At the RPBE on rescaled PBEsol geometries level, atomic phosphorus adsorbed on the (100) surface of Cu (space group Fm$\bar{3}$m) (unreconstructed, with the step along [011], on the vicinal (9 -1 1) surface with terraces 11.4 Å wide, one P per 7.6 Å of step, with P at the step, bonded to 2 Cu of the step's edge and 2 Cu of the terrace) (remark: not checked against measurements) shows an energy relative to the most stable terrace site of 0.01 eV.
At the RPBE on rescaled PBEsol geometries level, atomic hydrogen adsorbed on the (110) surface of W (space group Im$\bar{3}$m) (unreconstructed, with the step along [1-11], on the vicinal (5 4 -1) surface with terraces 11.6 Å wide, one H per 8.2 Å of step, with H at the step, bonded to 2 W of the step's edge) (remark: not checked against measurements) shows an energy relative to the most stable terrace site of -0.26 eV.
According to r²SCAN+rVV10 on rescaled PBEsol geometries, atomic hydrogen adsorbed on the (111) surface of Ir (space group Fm$\bar{3}$m) (unreconstructed, with the B step (close-packed, with a triangular microfacet), on the vicinal (332) surface with terraces 12.5 Å wide, one H per 8.1 Å of step, with H at the step, bonded to 2 Ir of the step's edge) (remark: not checked against measurements) has an energy relative to the most stable terrace site of -0.08 eV.
At the r²SCAN+rVV10 on rescaled PBEsol geometries level, atomic carbon adsorbed on the (111) surface of Co (space group Fm$\bar{3}$m) (unreconstructed, with the B step (close-packed, with a triangular microfacet), on the vicinal (332) surface with terraces 11.3 Å wide, one C per 7.3 Å of step, with C at the step, bonded to 1 Co of the terrace, 1 Co of the step's edge and 2 Co of the step's foot) (remark: not checked against measurements; a single point with large forces left, so relaxing it would change the energy) shows an energy relative to the most stable terrace site of -0.44 eV.
At the RPBE on rescaled PBEsol geometries level, atomic fluorine adsorbed on the (111) surface of Al (space group Fm$\bar{3}$m) (unreconstructed, with the B step (close-packed, with a triangular microfacet), on the vicinal (332) surface with terraces 13.1 Å wide, one F per 8.5 Å of step, with F in the terrace's middle, bonded to 2 Al of the terrace) (remark: not checked against measurements) shows an energy relative to the most stable terrace site of 0.25 eV.